Ca2CdZnO2S2 in P3m1 by LDA+U → CBM effective mass 0.32 m0